Calculated properties

Ti$_3$WNi$_2$(110) slab (No. 123), film thickness 6.6 Å by HSE06 hybrid DFT → calculated bandgap energy 0.00 eV